formula & space group & case & method & remark & ΔH_f [eV/atom] \\
\hline
InSbTe3 & R3m & - & PET-OMat-S (machine-learned potential) & doubtful: it includes the strain energy of another functional's geometry & -0.18 \\
Ba3B6Ge2O16 & P-1 & - & MACE-MPA-0 (machine-learned potential) & - & -2.65 \\
ordered Zr0.5Ti0.5Si & Pmn2_1 & - & GGA-PBEsol & - & -0.92 \\
PtPd2NiSiGe3 & Pm & - & LAK & doubtful: it includes the strain energy of another functional's geometry & -0.28 \\
NbYSi4 & Amm2 & - & RPBE & doubtful: it includes the strain energy of another functional's geometry & -0.45 \\
Fe3AlCo4 & Im-3m & - & LDA & - & -0.13 \\
LiIr3 & Imm2 & - & LDA & doubtful: it includes the strain energy of another functional's geometry & -0.17 \\
FeSe (iron monoselenide) & P4/nmm & 2D form, 1 layer thick & LDA & doubtful: it includes the strain energy of another functional's geometry & -0.31 \\
Ni2Co5Fe7 & Cmmm & - & GGA-PBEsol & doubtful: it includes the strain energy of another functional's geometry & 0.01 \\
TaNb2Se6 & C2/m & - & PET-OMAD-S (machine-learned potential) & doubtful: it includes the strain energy of another functional's geometry & -0.85 \\
Ga2AlTiO6 & R3 & - & GGA-PBEsol & - & -2.44 \\
SnCd2Li4GeS8 & Pm & - & GGA-PBE & doubtful: it includes the strain energy of another functional's geometry & -0.85 \\
Ga4P3N & P-43m & - & r²SCAN & doubtful: it includes the strain energy of another functional's geometry & -0.39 \\
Cd4Se2STe & Pmm2 & - & WC & doubtful: it includes the strain energy of another functional's geometry & -0.50 \\
ScBS3 & I-4m2 & - & MACE-MPA-0 (machine-learned potential) & - & -0.94 \\
Sn2MgO3 & Cmme & - & SevenNet-0 (machine-learned potential) & doubtful: it includes the strain energy of another functional's geometry & -1.63 \\